Simulation summary

Cs$_{2}$TaOF$_{5}$ (space group I4mm) by DD-r²SCANH with spin-orbit coupling => excess of the smallest direct bandgap over the fundamental bandgap at the DD-r2SCANH level 0.03 eV
sodium metasilicate (space group Cmc2$_{1}$) by DD-r²SCANH => excess of the smallest direct bandgap over the fundamental bandgap at the DD-r2SCANH level 0.31 eV
Na$_{2}$SnP$_{4}$O$_{12}$ (space group P4/n) by DD-r²SCANH with spin-orbit coupling => excess of the smallest direct bandgap over the fundamental bandgap at the DD-r2SCANH level 0.03 eV
Ba2Be2SnO6 (space group R-3m) by DD-r²SCANH with spin-orbit coupling => excess of the smallest direct bandgap over the fundamental bandgap at the DD-r2SCANH level 0.00 eV
CsBaCl3 (space group Pnma) by DD-r²SCANH with spin-orbit coupling => excess of the smallest direct bandgap over the fundamental bandgap at the DD-r2SCANH level 0.00 eV
Ba$_{2}$Ca(BO$_{3}$)$_{2}$ (space group R$\bar{3}$m) by DD-r²SCANH with spin-orbit coupling => excess of the smallest direct bandgap over the fundamental bandgap at the DD-r2SCANH level 0.00 eV
ZnBe$_{2}$MoN$_{4}$ (space group Pc) by DD-r²SCANH with spin-orbit coupling => excess of the smallest direct bandgap over the fundamental bandgap at the DD-r2SCANH level 0.02 eV
strontium carbonate (space group R3m) by DD-r²SCANH with spin-orbit coupling => excess of the smallest direct bandgap over the fundamental bandgap at the DD-r2SCANH level 0.25 eV
potassium tetrafluoroargentate(III) (space group I4/mcm) by DD-r²SCANH with spin-orbit coupling => excess of the smallest direct bandgap over the fundamental bandgap at the DD-r2SCANH level 0.16 eV
Mg4Sb2O9 (space group P-3c1) by DD-r²SCANH with spin-orbit coupling => excess of the smallest direct bandgap over the fundamental bandgap at the DD-r2SCANH level 0.00 eV
Rb2GeS3 (space group C2/m) by DD-r²SCANH with spin-orbit coupling => excess of the smallest direct bandgap over the fundamental bandgap at the DD-r2SCANH level 0.09 eV
CaBeO$_{2}$ (space group I$\bar{4}$2d) by DD-r²SCANH => excess of the smallest direct bandgap over the fundamental bandgap at the DD-r2SCANH level 0.00 eV
Li2SiO3 (space group C2221) by DD-r²SCANH => excess of the smallest direct bandgap over the fundamental bandgap at the DD-r2SCANH level 0.21 eV
lithium tetrafluoroberyllate (space group I$\bar{4}$2d) by DD-r²SCANH => excess of the smallest direct bandgap over the fundamental bandgap at the DD-r2SCANH level 0.00 eV
KAg$_{3}$S$_{2}$ (space group C2/m) by DD-r²SCANH with spin-orbit coupling => excess of the smallest direct bandgap over the fundamental bandgap at the DD-r2SCANH level 0.08 eV
LiB3O5 (space group C2221) by DD-r²SCANH => excess of the smallest direct bandgap over the fundamental bandgap at the DD-r2SCANH level 0.05 eV
Li$_{6}$BBiN$_{2}$ (space group P1) by DD-r²SCANH with spin-orbit coupling => excess of the smallest direct bandgap over the fundamental bandgap at the DD-r2SCANH level 0.02 eV
lithium calcium aluminum fluoride (space group P312) by DD-r²SCANH => excess of the smallest direct bandgap over the fundamental bandgap at the DD-r2SCANH level 0.12 eV
LiCuS (space group F$\bar{4}$3m) by DD-r²SCANH with spin-orbit coupling => excess of the smallest direct bandgap over the fundamental bandgap at the DD-r2SCANH level 0.00 eV
sodium hafnate (space group C2/m) by DD-r²SCANH with spin-orbit coupling => excess of the smallest direct bandgap over the fundamental bandgap at the DD-r2SCANH level 0.00 eV
Na$_{3}$BiZn$_{2}$O$_{6}$ (space group C2/m) by DD-r²SCANH with spin-orbit coupling => excess of the smallest direct bandgap over the fundamental bandgap at the DD-r2SCANH level 0.08 eV
Rb$_{2}$CdSnO$_{4}$ (space group I$\bar{4}$) by DD-r²SCANH with spin-orbit coupling => excess of the smallest direct bandgap over the fundamental bandgap at the DD-r2SCANH level 0.00 eV
BaLu$_{2}$F$_{8}$ (space group C2/m) by DD-r²SCANH with spin-orbit coupling => excess of the smallest direct bandgap over the fundamental bandgap at the DD-r2SCANH level 0.11 eV
NaLuO$_{2}$ (space group R$\bar{3}$m) by DD-r²SCANH with spin-orbit coupling => excess of the smallest direct bandgap over the fundamental bandgap at the DD-r2SCANH level 0.00 eV
Cs$_{2}$InGaBr$_{6}$ (space group Fm$\bar{3}$m) by DD-r²SCANH with spin-orbit coupling => excess of the smallest direct bandgap over the fundamental bandgap at the DD-r2SCANH level 0.74 eV
Ti2Si3O10 (space group Fdd2) by DD-r²SCANH => excess of the smallest direct bandgap over the fundamental bandgap at the DD-r2SCANH level 0.02 eV
tetragonal platinum monosulfide by DD-r²SCANH with spin-orbit coupling => excess of the smallest direct bandgap over the fundamental bandgap at the DD-r2SCANH level 0.08 eV
CsNaAs$_{2}$O$_{6}$ (space group C2) by DD-r²SCANH with spin-orbit coupling => excess of the smallest direct bandgap over the fundamental bandgap at the DD-r2SCANH level 0.00 eV
SrBeScF₇ (space group #11) by DD-r²SCANH with spin-orbit coupling => excess of the smallest direct bandgap over the fundamental bandgap at the DD-r2SCANH level 0.13 eV
Li$_{2}$AuF$_{5}$ (space group C2/c) by DD-r²SCANH with spin-orbit coupling => excess of the smallest direct bandgap over the fundamental bandgap at the DD-r2SCANH level 0.00 eV
LiAlPoTe (space group I2$_{1}$2$_{1}$2$_{1}$) by DD-r²SCANH with spin-orbit coupling => excess of the smallest direct bandgap over the fundamental bandgap at the DD-r2SCANH level 0.00 eV
CaZn2As2 (space group P-3m1) by DD-r²SCANH with spin-orbit coupling => excess of the smallest direct bandgap over the fundamental bandgap at the DD-r2SCANH level 0.00 eV